DFT results

Stillinger-Weber (force field) run on Zn₂SSe (#156), (0001) in-plane biaxial strain of +1.6% finished: lowest zone-center optical phonon frequency (negative if imaginary) = 97.79 cm⁻¹